DFT results

orthorhombic SnGeSi₂O₈ [#35], neutral Si vacancy (VSi) (site 1 of 2), 24-atom cell by DFT (PBEsol) (remark: doubtful: the cell isn't fully relaxed) → net spin magnetic moment per cell 2.309 Bohr magnetons, highest spin moment of any atom 0.536 Bohr magnetons
Si3GeO8 [C2], Al substituting for Si (site 1 of 2), 1 in 12 by r2SCAN meta-GGA → net spin magnetic moment per cell 1 Bohr magnetons, highest spin moment of any atom 0.174 Bohr magnetons
LiF, neutral Li vacancy (VLi), 32-atom cell by DFT-LDA → net spin magnetic moment per cell 1 Bohr magnetons, highest spin moment of any atom 0.064 Bohr magnetons
triclinic Na₇Al₃O₈ [#2], neutral Na vacancy (VNa) (site 7 of 7), 36-atom cell by DFT (PBEsol) → net spin magnetic moment per cell 1 Bohr magnetons, highest spin moment of any atom 0.132 Bohr magnetons
WMoS2Se2 [P3m1], Br substituting for S (next to 3 Mo), 1 in 8 by DFT (PBE) (remark: doubtful) → net spin magnetic moment per cell 0.070 Bohr magnetons, highest spin moment of any atom 0.019 Bohr magnetons
rhombohedral CdBe₃SSe₃ [#160], neutral Cd vacancy (VCd), 32-atom cell by WC (remark: doubtful: the moment doesn't fit the electron count, so bands are partly filled on this k-mesh) → net spin magnetic moment per cell 0.922 Bohr magnetons, highest spin moment of any atom 0.110 Bohr magnetons
cubic BAs [#216], Sn at the As position (SnAs), 1 in 27 by DFT (PBEsol) (remark: doubtful) → net spin magnetic moment per cell 0.266 Bohr magnetons, highest spin moment of any atom 0.017 Bohr magnetons
orthorhombic GaScAl₂O₆ [#44], P at the O position (PO) (next to 2 Al and 1 Sc), 1 in 24 by r2SCAN meta-GGA → net spin magnetic moment per cell 1 Bohr magnetons, highest spin moment of any atom 0.311 Bohr magnetons